| formula | symmetry | case | theory | result |
|---|---|---|---|---|
| C5MoSi3Ti | P3m1, #156 | (0001) in-plane biaxial strain of +1% | PBEsol+DMFT | largest persistent d-electron local moment in the paramagnet 0.238 μB; max. d-shell μ_inst 1.765 μB; quasiparticle mass renormalisation 1.114 |
| Pb2SSe | I4_1/amd, #141 | P = 3 GPa | r²SCAN | V/N 26.7 Å³ per atom |
| Cd2MgTe4Zn | Pm, #6 | - | HSEsol | V/N 32.1 Å³ per atom |
| F4Fr2H2KSb | I4/mmm, #139 | - | r²SCAN | lowest ω_opt(Γ) (< 0 if imaginary) -140.5 1/cm; average electronic part of the relative permittivity 3.063; directionally averaged long-wavelength refractive index 1.750; linear birefringence (e-ray index minus o-ray index) 0.255 |